Calculated properties

compound; symmetry; functional; formation energy [eV per atom]; experiment
rhombohedral BiAlO₃; -; r2SCAN; -2.26; -
Cu₂ZnMnTe₄; I4̄2m; r2SCAN; -0.28; -
InAl₂P₃; Cc; HSE06; -0.60; -
ZnGaON; Pmc2₁; r2SCAN; -1.08; -
1T-ZrS₂; P3̄m1; optB86b-vdW; -1.64; formation enthalpy -135.3 kcal/mol (298 K)
ordered Ga₀.₅Al₀.₅P; P4̄m2; HSE06; -0.63; -
Ni₂Pd; Immm; r2SCAN; 0.05; -
Fe₆BC; Pmc2₁; r2SCAN; 0.01; -